Simulation summary

We ran LAK on the point defect Cl_O in Na1 O2 Tl1 (R-3m) (1/14 substitution) (remark: doubtful: it includes the strain energy of another functional's geometry) and found that its substitution energy is 1.0 eV.